DFT results

α-quartz SiO2(0001) slab at a geminal hydroxyl coverage of 9.7 OH/nm², etch step (*O)2SiF2 + HF(g) + MeOH(g) → (*O)SiF3 + *OH + CH3OH(g) (HF breaking the Si-O back bond, with MeOH as the proton's relay), 1.44 nm² cell / HSE06-D3(BJ)//r2SCAN+rVV10 (remark: not checked against measurements; a better way to the gas may need less) / desorption energy E_des of the volatile product: 0.45 eV
hydroxyl-terminated monoclinic HfO2(-111) with 2.3 terminal and 2.3 bridged OH per nm², band of the Hf-Cl stretch of Cl bonded to Hf (2 modes per cell) at the reacting site after the step O-HfCl3* + H2O → O-HfCl2(OH)* + HCl (earlier: HfCl4 binds at O-H and loses Cl as HCl), 1.3 nm² cell / r2SCAN+rVV10 (remark: such values missed their lab check in r2SCAN+rVV10; the product may have lower forms; less sure, as it couples to atoms that were held) / lowest harmonic normal-mode frequency within the band: 357 1/cm / ν̃_harm of the band's highest-wavenumber component: 377 1/cm
adsorbate-free amorphous Al2O3, etch step *OH + *OH → *O + H2O(g) (H2O forming from OH and a neighbouring OH; once the site has reacted with 2 HCl), at a site with one O that starts bonded to H at 0.97, Al at 1.85, Al at 1.88 and Al at 2.40 Å, whose 0.97 Å bond breaks, 1.11 nm² cell / HSE06-D3(BJ)//r2SCAN+rVV10 (remark: not checked against measurements; one patch of a glass that a learned potential made; the initial surface may have a lower form) / ΔE‡: 1.44 eV / reverse barrier height measured from the adsorbed product state: 0.22 eV
C monomer on Zr(0001) / RPBE (remark: the same calculation in r2SCAN+rVV10 missed its lab check on barriers; the adatom is metastable, as it's lower once it enters or rearranges the surface; it may sink or react before it hops; the program warned about an electronic state; the slab's magnetism may be an artefact) / lowest hopping diffusion barrier: 0.733 eV